First-principles data

OH-terminated α-cristobalite SiO2(101) bearing 4.9 single Si–OH groups per square nanometer, C atom (in C6H14NSi; bonded to 2 H and 2 C; one of 2 alike) of the adsorbed product of the step O-H* + SiMe3(NC4H8) → O-SiMe2(NC4H8)* + CH4, coverage 0.61 × 10¹⁴ cm⁻² by r²SCAN ΔSCF on r²SCAN+rVV10 geometries (remark: not checked against measurements; the product may have lower forms) => core-level C 1s binding-energy shift (relative to C bonded to 2 H and 2 C in gaseous SiMe3(NC4H8)) 0.00 eV, initial-state part of the C 1s shift (relative to C bonded to 2 H and 2 C in gaseous SiMe3(NC4H8)) 0.62 eV, final-state (screening) part of the C 1s shift (relative to C bonded to 2 H and 2 C in gaseous SiMe3(NC4H8)) -0.62 eV